We ran PET-OMAD-S (machine-learned potential) on Ba2CaSi6 (space group R-3) and found that its transverse speed of sound in a polycrystal is 3.005 km/s and its elastic Debye temperature is 346.6 K.
When HfTaInAl (space group P4mm) is calculated with HSEsol (remark: doubtful), the mean Fermi velocity is 5.274 10⁵ m/s.
When CsLiCu2Br4 (space group I222) (-1% uniaxial strain along [100]) is calculated with r²SCAN, the lattice constant a is 6.608 Å, the lattice constant b is 8.512 Å, the lattice constant c is 9.168 Å, the density is 3.777 g/cm³, the mean distance to the nearest neighbour is 2.477 Å and the shortest distance from Li to its first shell of neighbours is 2.547 Å.
We ran mBEEF on Cd2GaAl2 (space group P2/m) and found that its volume is 19 Å³/atom.
We ran PBEsol on Cu2SnTe3 (space group Imm2) (at 3 GPa) (remark: without LO-TO splitting) and found that its highest zone-center phonon is 207 cm-1.
When Pb3CdSSe3 (space group Imm2) (+1% biaxial strain in the (001) plane) is calculated with rVV10, the lowest optical phonon at the zone centre (negative if imaginary) is 18.74 cm⁻¹.
We ran PBEsol on FrCs3Br4 (space group Cmmm) (-0.75% biaxial strain in the (010) plane) and found that its theoretical smallest direct gap is 4.198 eV.
We ran r²SCAN on ZrSc3Ag4Ga4 (space group C2/m) and found that its formation energy is -0.4 eV/atom.
When SrO2 (space group Immm) (+2% uniaxial strain along [100], other dimensions held) is calculated with LDA, the energy relative to the unstrained cell is 2.805 meV/atom and the uniaxial stress, positive in tension is 3.040 GPa.
When Ag4S3O3 (space group P1) (+2% biaxial strain in the (100) plane, other dimensions held) is calculated with PBEsol, the lowest optical phonon at the zone centre (negative if imaginary) is 74.18 cm⁻¹.
When La2GaSe (space group R-3m) is calculated with LDA (remark: doubtful), the mean Fermi velocity is 3.639 10⁵ m/s.
When kesterite Cu2ZnSnSe4 (space group I-4) is calculated with HSE06, the theoretical smallest direct gap is 0.901 eV. When it is measured, the band gap is 1.0 eV (direct).